DFT results

We ran r2SCAN+rVV10 on O-doped 2H-MoTe2 (P63/mmc) with 1% of Te sites substituted (2.6×10²⁰ cm⁻³) (charge-neutral periodic doped supercell of the layered bulk, at the pristine r2SCAN+rVV10 lattice parameters) (remark: not checked against measurements) and found that its average linear lattice expansion if the cell were free to relax is -0.108 %, its relative c-axis expansion expected on cell optimization is 0.184 %, its lattice strain ε_⊥c for an unconstrained cell is -0.254 %, its (Δa/a)/N_dopant is -4.16 Å^3 and its calculated ΔE_g from dopant-induced strain only is 0.016 eV. When the F-43m phase of GaP with Si-for-Ga substitution at 6.25% of the Ga positions (doping level 1.5×10²¹ cm⁻³) (periodic dopants in charge state q = 0, undoped lattice parameters from r2SCAN) is calculated with DFT (r2SCAN) (remark: not checked against measurements; rough, as the carriers share unlike valleys), the average linear lattice expansion if the cell were free to relax is -0.241 %, the (Δa/a)/N_dopant is -1.56 Å^3 and the calculated ΔE_g from dopant-induced strain only is -0.012 eV. We ran DFT (r2SCAN) on heavily C-doped InAlP2 (P-4m2) with 6.25% substitution on the Al sublattice (6.8×10²⁰ cm⁻³) (ordered alloy, periodic array of neutral dopants, at the undoped r2SCAN lattice, site symmetry m) (remark: not checked against measurements; another form is close in energy, and other methods may prefer it) and found that its average linear lattice expansion if the cell were free to relax is -0.395 %, its relative c-axis expansion expected on cell optimization is -0.375 %, its lattice strain ε_⊥c for an unconstrained cell is -0.405 %, its (Δa/a)/N_dopant is -5.81 Å^3 and its calculated ΔE_g from dopant-induced strain only is -0.022 eV. We ran DFT (r2SCAN) on the F-43m phase of BAs with Si-for-As substitution at 6.25% of the As positions (doping level 2.3×10²¹ cm⁻³) (periodic dopants in charge state q = 0, undoped lattice parameters from r2SCAN) (remark: not checked against measurements) and found that its average linear lattice expansion if the cell were free to relax is -0.160 %, its (Δa/a)/N_dopant is -0.70 Å^3 and its calculated ΔE_g from dopant-induced strain only is -0.005 eV.